Calculated properties

According to optB88-vdW, PtRhCu2 in R3m has an electronic density of states near the Fermi level (within about 0.2 eV) of 1.119 states/eV per atom and a mean Fermi speed of 3.269 10⁵ m/s.

At the PBEsol level, Si3C2Ge in I-4m2, tetragonal (ε_biax = -4.5% in the (001) plane) shows an electronic density of states near the Fermi level (within about 0.2 eV) of 0.285 states/eV per atom and a mean in-plane stress (negative in compression) of -9.375 GPa.

According to r²SCAN+D4, Ag3Au3Sb2 in R3m, rhombohedral has an electronic density of states near the Fermi level (within about 0.2 eV) of 0.371 states/eV per atom.

According to PBEsol, dihafnium sulfide (Hf2S) in P6_3/mmc, hexagonal has an electronic density of states near the Fermi level (within about 0.2 eV) of 0.393 states/eV per atom.